Calculations on Al2Te3 [I41md] (on the lattice of Ga2Te3) with DFT (PBEsol) yield a mean nearest-neighbour distance of 2.604 angstrom and a mean Al-site bond distance (CN = 4) of 2.639 angstrom. Calculations on L12 Ni3Pt (+2% (111) biaxial strain, out-of-plane dimension fixed) with DFT-LDA yield a calculated band gap Eg of 0.00 eV. With PET-MAD-S 1.6 (machine-learned potential), we obtain for TaV2C2 [R-3m] (+1.6% biaxial strain in the (11-20) plane, other dimensions held) an E_strain of 10.00 meV/atom and an avg. in-plane stress (+ = tension) of 8.654 GPa. Calculations on Pb2SrTe2Se [No. 71] with DFT (PBEsol) yield a speed of sound (shear waves, polycrystal) of 1.810 km s⁻¹ and a Debye temperature (elastic) of 187.9 K. Calculations on Ga2Si2Se7 [No. 12] with SevenNet-0 (machine-learned potential) yield a cell volume per atom of 27.1 Å3/atom. Calculations on GaAl2B2As5 [R3m] with DFT (PBEsol) yield a formation energy of -0.05 eV/atom. With HSE12s, we obtain for CoZnTe2 [No. 115] a largest atomic spin magnetic moment of 2.649 μ_B. With PET-OMAD-S (machine-learned potential), we obtain for V2HfC2 [No. 166] (+1.5% uniaxial strain parallel to [11-20]) an E_strain of 2.467 meV/atom and a uniaxial stress σ (positive in tension) of 4.782 GPa. With DFT (PBEsol), we obtain for Ni4Fe3V2 [No. 12] (remark: doubtful) an average DOS within approximately ±0.2 eV of the Fermi level of 1.036 states/eV per atom, a near-EF spin polarization of -28.90 % and a largest atomic spin magnetic moment of 1.946 μ_B. Calculations on NbF4 [No. 139] with r2SCAN+rVV10 yield an average DOS within approximately ±0.2 eV of the Fermi level of 0.457 states/eV per atom, a G_VRH of 38.68 GPa, a Hill-averaged Young's modulus of 94.74 GPa, a single-crystal elastic constant C11 of 311.8 GPa, a single-crystal elastic constant C12 of 27.24 GPa and a single-crystal elastic constant C13 of 0.55 GPa. With r2SCAN+rVV10, we obtain for P4SO6 [No. 14] (P = 2 GPa) a harmonic average of the effective mass of holes over crystal directions of 0.738 mₑ. With DFT-LDA, we obtain for TiZrSe3Te [No. 8] (P = 1.5 GPa) an average DOS within approximately ±0.2 eV of the Fermi level of 0.241 states/eV per atom. With DFT-LDA, we obtain for GaPtV [No. 194] (remark: not the ground state; doubtful) a cell volume per atom of 13.8 Å3/atom. Calculations on a nanosheet of Sn3TiSe8 (uniaxial strain εyy = +1.5%, y in-plane and ⊥ shortest lattice vector) with hybrid DFT (HSE06) yield a calculated direct gap Eg,dir of 1.227 eV, an E_strain of 1.716 meV/atom and a uniaxial membrane stress (negative in compression) of 0.891 N/m. Calculations on Al3GaInP5 [No. 160] (+3.6% equibiaxial strain in (0001)) with PET-MAD-S 1.6 (machine-learned potential) yield a cell volume per atom of 22.7 Å3/atom. With hybrid DFT (HSE06), we obtain for NbTaRb2O6 [No. 44] a calculated direct gap Eg,dir of 3.853 eV.